First-principles data

bilayer-stepped 4H-SiC(0001), otherwise H-saturated, reaction SiHCl3(g) → SiHCl2* + Cl* (dissociative adsorption; SiHCl2 goes to the C atom and Cl to the Si atom) at an atom of a step's edge and a top atom bonded to it (bare C and bare Si), 2.62 nm² surface cell by r2SCAN+rVV10 -> Si-C bond length of the newly formed bond in the product 1.91 Å, Cl-Si bond length of the newly formed bond in the product 2.08 Å
amorphous SiO2 with an areal fluorine density of 4.1 atoms/nm², etch step (*O)2SiF2 + CF3(g) → (*O)SiF2(CF3) + *O• (CF3• breaking the Si-O back bond, from the Si side), initial bond lengths of one Si at the site: Si–F 1.56, 1.58 Å and Si–O 1.60, 1.61 Å, 1.61 Å bond cleaved, 1.45 nm² cell by r2SCAN+rVV10 (remark: one patch of a glass that a learned potential made; one site of one small amorphous model; the surface is metastable, as it has a lower form) -> length of the newly formed Si–C bond in the product 1.92 Å